Computed values

Task: estimate the r2SCAN+rVV10 result for spinel MgRh2O4.
Answer: formation energy -1.53 eV/atom

Task: estimate the DFT (r2SCAN) result for orthorhombic Cu2ZnIn2S5 [C2221].
Answer: formation energy -0.71 eV/atom

Task: estimate the DFT (r2SCAN) result for B2 MnNi [Pm-3m].
Answer: formation energy -0.29 eV/atom

Q: What does DFT (r2SCAN) give for In12Ga4Ir2O15 [Pnn2]?
A: The formation energy is -1.55 eV/atom.

Task: estimate the DFT (r2SCAN) result for tetragonal AgBS2 [I-42d] (ISPIN = 1).
Answer: formation energy -0.33 eV/atom

Task: estimate the DFT (r2SCAN) result for Ga2BiP [I-42d].
Answer: formation energy -0.21 eV/atom

Q: What does r2SCAN+U give for monoclinic Mn13Al4Sb2Si2O28 [C2/m]?
A: The formation energy is -2.43 eV/atom.

Q: What does DFT (r2SCAN) give for orthorhombic SrAg2SiS4 [I222]?
A: The formation energy is -1.02 eV/atom.